Q: What does transition-state theory on HSE06-D3(BJ)//r2SCAN+rVV10 give for MoF6 adsorbed on a full inhibitor layer of (dimethylamino)trimethylsilane (bound by SiMe3(NMe2) + H* → SiC3H9* + C2H7N; 2.8 per nm²) on amorphous SiO2 surface bearing 4.1 OH groups per nm² (1.45 nm² supercell, gas pressure 10 Pa) (remark: not checked against measurements; one patch of a glass that a learned potential made; the slab has a lower form; with estimated vibrations)?
A: The log10 of the equilibrium fractional coverage by the intact molecule, ignoring reactions (400 °C) is -9.5.